DFT results

Crystal & Symmetry & Case & Method & Remark & Surface energy σ [J/m²] \\
\hline
RbBiF6 & R-3 & (11-20) surface, 7.8 Å film & HSE06 & doubtful: it includes the strain energy of another functional's geometry & 0.06 \\
potassium sodium mercury arsenide K$_{2}$Na$_{2}$HgAs$_{2}$ & R$\bar{3}$m & (11$\bar{2}$0) surface, 5.3 Å thin film & HSE06 & - & 0.22 \\
ScHfAg intermetallic & Pnma & (001) surface, 6.0 Å thin film & WC & doubtful: it includes the strain energy of another functional's geometry & 2.17 \\
Sc$_{3}$Ru$_{2}$Ga intermetallic & P4/mmm & (101) surface, 12.2 Å thin film & PBEsol & - & 2.13 \\
TaNbN2 & P-6m2 & (11-20) surface, 5.9 Å film & PBEsol & - & 3.28 \\
Pt$_{2}$Au intermetallic & P$\bar{3}$m1 & (0001) surface, 13.9 Å thin film & WC & doubtful: it includes the strain energy of another functional's geometry & 1.63 \\
barium strontium sulfide Ba$_{2}$SrS$_{3}$ & P$\bar{3}$m1 & (10$\bar{1}$0) surface, 15.2 Å thin film & PET-MAD-S 1.6 (machine-learned potential) & - & 1.01 \\
FePtPdNi & I-4m2 & (100) surface, 3.8 Å film & PET-OMat-S (machine-learned potential) & - & 1.88 \\